r2SCAN meta-GGA predicts that an O atom (bonded to 2 Ga and 1 Zn; 2.94 Å from the defect) at an O vacancy holding one H (charge +1; as H on metal; the missing O was bonded to 3 Ga; nearest metals Ga at 1.7 Å, Ga at 2.0 Å, Ga at 2.7 Å, Zn at 3.2 Å and Zn at 3.2 Å) in amorphous Ga-Zn-O with Ga:Zn = 1:1 (remark: such values missed their lab check; a learned potential made the glass) has a ¹⁷O QCC (C_Q) of 5.46 MHz and an electric-field-gradient (EFG) asymmetry η of 0.29.
r2SCAN+rVV10//rev-vdW-DF2 gives adsorbed SiCl₂CH₃ on Si/Ti-terminated Ti₅Si₃(0001) (remark: the same calculation in rev-vdW-DF2 missed its lab check; run without spin, with rev-vdW-DF2's change with spin added; the program warned about an electronic state) a formation energy relative to CH₄(g), SiH₄(g), HCl(g) and H₂(g) of -4.15 eV.